First-principles data

formula  space group  method  adsorption energy E<sub>ads</sub> of CO calculated with the HSE06 hybrid functional [eV]
Cs<sub>2</sub>SeS (110)  No. 44  the study of adsorption in HSE06 (starting from r²SCAN+rVV10's structures)  -1.07